Simulation summary

## wurtzite aluminum nitride [P63mc, hexagonal], hafnium incorporated on the aluminum sublattice adjacent to germanium incorporated on the aluminum sublattice (HfAl–GeAl), charge -1, spin 1/2, about Cs symmetry, nucleus: N with 4 Al at 1.89 to 1.91 Å, 3.5 Å from the atom with the most spin, mean of 2 alike
DD-PBE0 on HSE06 geometries results
a_iso(¹⁴N): 6.35 MHz
¹⁴N dipolar HFCC A_dip (A∥ = A_iso + 2A_dip): 0.54 MHz
quadrupolar coupling constant CQ for nitrogen-14: 0.17 MHz
spin density integrated over the atom's Voronoi cell: 0.022 electrons